Computed values

| Formula | Symmetry | System | Functional | Result |
|---|---|---|---|---|
| Ag$_4$PSbSr | R3m | (0001) biaxial strain, ε = -2% | DFT (PBEsol) | unit cell dimension a 4.458 Å; cell parameter along the c axis 24.82 Å; ρ 7.834 g/cm³; mean nearest-neighbour (NN) spacing 2.714 Å; shortest center-to-vertex distance in the Sr coordination polyhedron 3.140 Å; longest center-to-vertex distance in the Sr coordination polyhedron 3.899 Å |
| Zr4CSb4 | I4/mmm | - | DFT-LDA | average volume per atom 29.2 Å³ per atom |